| formula | system | method | remark | result |
|---|---|---|---|---|
| Zn-doped anatase TiO2 with 1 Zn substituting for Ti and 1 oxygen vacancy per 12 formula units | minimum-energy configuration among those tried, stress σ = 0, SG Cm, ideal anatase axes a ≤ b | r²SCAN+rVV10 | this method missed its lab check | soft-mode frequency along the a axis 250 cm^-1; soft-mode wavenumber along b 248 cm^-1; c-axis soft-mode frequency 350 cm^-1; fractional soft-mode contribution to ε_ion along a 0.40; relative contribution of the soft mode to the lattice dielectric constant along b 0.47; c-axis soft-mode contribution normalized to the c-axis ionic dielectric constant 0.44 |
| zincblende GaAs | Ir_i center, total magnetic moment 1 μB for q = 0 and 0 μB for q = -1 | DD-r²SCAN | such values missed their lab check | Franck–Condon energy EFC in final charge state 0, from the ground-state geometry of initial charge state -1 0.19 eV; Huang–Rhys factor for lattice relaxation after the charge-state change -1 → 0, evaluated in charge state 0 19; effective harmonic phonon energy of the q = 0 potential energy curve in the 0/-1 configuration coordinate diagram 9 meV; Franck–Condon energy EFC in final charge state -1, from the ground-state geometry of initial charge state 0 0.29 eV; Huang–Rhys factor for lattice relaxation after the charge-state change 0 → -1, evaluated in charge state -1 25; effective harmonic phonon energy of the q = -1 potential energy curve in the 0/-1 configuration coordinate diagram 11 meV |